DFT results

Compound & Space group & System & Theory & Remark & Result \\
\hline
MoC & P-6m2 & point defect Be_Mo, Δμi ≤ 0 and vacancy E_f ≥ 0 as the only bounds on the rich limits, no limits from other compounds & RPBE on r²SCAN geometries & not checked against measurements & defect formation energy of dissolved Be, Mo-rich chemical potentials, bulk Be reference 3.90 eV; defect formation energy of dissolved Be, C-rich chemical potentials, bulk Be reference 3.53 eV \\
V2AlC & P63/mmc & interstitial Os & RPBE on r²SCAN geometries & not checked against measurements & solution energy of Os relative to bulk Os 3.21 eV \\
Mo3Al & Pm-3n & Bi on Mo's site, rich limits set by the pure elements or spontaneous vacancies, ignoring other compounds & DFT (r2SCAN) & not checked against measurements & defect formation energy of dissolved Bi, Mo-rich chemical potentials, bulk Bi reference 4.16 eV; defect formation energy of dissolved Bi, Al-rich chemical potentials, bulk Bi reference 3.82 eV \\
Pd2Si & P-62m & point defect Ag_Pd, energetically preferred site among the inequivalent ones & PBEsol on r²SCAN geometries & not checked against measurements & dissolution energy of Ag with elemental bulk Ag and Pd as reference states 0.96 eV \\
Ta4N5 & I4/m & point defect Ni_Ta & optB86b-vdW on r²SCAN geometries & not checked against measurements & dissolution energy of Ni with elemental bulk Ni and Ta as reference states 3.43 eV \\
an extra Ni atom in amorphous La2Si2O7 & - & charge 0, mean over cells' lowest sites & PBEsol on r²SCAN geometries & not checked against measurements; a learned potential made the glass & solution energy referenced to bulk Ni 1.54 eV; E_sol (ref. free Ni atom) -3.92 eV \\
WC & P-6m2 & Ge on C's site, rich limits set by the pure elements or spontaneous vacancies, ignoring other compounds & PBEsol on r²SCAN geometries & not checked against measurements & defect formation energy of dissolved Ge, W-rich chemical potentials, bulk Ge reference 4.12 eV; defect formation energy of dissolved Ge, C-rich chemical potentials, bulk Ge reference 4.61 eV \\
ZrSi2 & Cmcm & point defect Ni_Zr, Δμi ≤ 0 and vacancy E_f ≥ 0 as the only bounds on the rich limits, no limits from other compounds & DFT (r2SCAN) & not checked against measurements & defect formation energy of dissolved Ni, Zr-rich chemical potentials, bulk Ni reference 2.48 eV; defect formation energy of dissolved Ni, Si-rich chemical potentials, bulk Ni reference 0.89 eV \\